DFT results

When TaW₂Te₆ (space group Cm) (wavelength: 633, thickness: 10) is calculated with r²SCAN, from the optical spectrum, the conduction-electron plasma energy is 2.11 eV.

When HfMoSi (space group F-43m) (wavelength: 633, thickness: 10) is calculated with PBE, from the optical spectrum, the conduction-electron plasma energy is 2.70 eV.

When La₄Ac₂B₂N₇ (space group C2/m) (wavelength: 633, thickness: 10) is calculated with r²SCAN+rVV10, from the optical spectrum, the conduction-electron plasma energy is 1.40 eV.

When LiBaAu (space group P6̄m2) (wavelength: 530, thickness: 10) is calculated with PBE, from the optical spectrum, the conduction-electron plasma energy is 2.99 eV.

When Hf6CoTe2 (space group P-62m) (wavelength: 633, thickness: 10) is calculated with r²SCAN+rVV10, from the optical spectrum, the conduction-electron plasma energy is 3.39 eV.

When Ba₂Hg₂Zn (space group Immm) is calculated with r²SCAN+rVV10, from the optical spectrum, the conduction-electron plasma energy is 3.65 eV.

When Sr₂Mg₇P (space group P3̄) (wavelength: 850, thickness: 10) is calculated with r²SCAN, from the optical spectrum, the conduction-electron plasma energy is 3.91 eV.

We ran r²SCAN+D4, from the optical spectrum on Zr₂Se₃ (space group R3m) and found that its conduction-electron plasma energy is 1.87 eV.

When Cs₂AgCl₄ (space group I4/mmm) is calculated with r²SCAN, from the optical spectrum, the conduction-electron plasma energy is 1.77 eV.

When WOBrF (space group Immm) is calculated with r²SCAN+rVV10, from the optical spectrum, the conduction-electron plasma energy is 3.70 eV.

When CaLu₃Pd₄ (space group Im3̄m) (wavelength: 633, thickness: 10) is calculated with PBEsol, from the optical spectrum, the conduction-electron plasma energy is 6.15 eV.

When Sc₃Ti₂N₅ (space group R3̄m) is calculated with r²SCAN, from the optical spectrum, the conduction-electron plasma energy is 4.68 eV.

We ran r²SCAN, from the optical spectrum on SrTl2Pb (space group P4/mmm) and found that its conduction-electron plasma energy is 6.89 eV.

When SrMgAl2 (space group Cmcm) is calculated with r²SCAN, from the optical spectrum, the conduction-electron plasma energy is 4.04 eV.

When Mg₃AuAl₂ (space group Pmma) (wavelength: 250, thickness: 10) is calculated with PBEsol, from the optical spectrum, the conduction-electron plasma energy is 6.30 eV.

We ran PBEsol, from the optical spectrum on post-perovskite NaIrO₃ (wavelength: 633, thickness: 10) and found that its conduction-electron plasma energy is 2.97 eV.

When LiMg₂In₂ (space group Cmcm) (wavelength: 300, thickness: 10) is calculated with PBEsol, from the optical spectrum, the conduction-electron plasma energy is 6.45 eV.

We ran PBEsol, from the optical spectrum on PtZnGe (space group Pnma) (wavelength: 633, thickness: 10) and found that its conduction-electron plasma energy is 6.38 eV.

We ran r²SCAN+rVV10, from the optical spectrum on Ba2AlGeF2 (space group P63/mmc) and found that its conduction-electron plasma energy is 2.17 eV.

When Zr₂TiBeN (space group Cmcm) is calculated with r²SCAN+rVV10, from the optical spectrum, the conduction-electron plasma energy is 3.20 eV.

We ran r²SCAN, from the optical spectrum on Li₅ZnAlSn (space group R3m) and found that its conduction-electron plasma energy is 6.07 eV.

When LiSrBi₂Br (space group Cmcm) is calculated with r²SCAN+rVV10, from the optical spectrum, the conduction-electron plasma energy is 5.69 eV.

When CaIn₂Sn (space group P4/mmm) is calculated with r²SCAN, from the optical spectrum, the conduction-electron plasma energy is 7.77 eV.

We ran r²SCAN+rVV10, from the optical spectrum on Sc₂H₃Cl₂ (space group R3̄m) and found that its conduction-electron plasma energy is 2.73 eV.